First-principles data

Q: What does PET-OMat-S (machine-learned potential) give for HfTiN (P3m1)?
A: The shear modulus (Hill average) is 77.76 GPa, the Young's modulus (Hill average) is 200.9 GPa, the elastic constant C11 is 318.8 GPa, the elastic constant C12 is 78.82 GPa, the elastic constant C13 is 82.66 GPa and the elastic constant C33 is 320.1 GPa.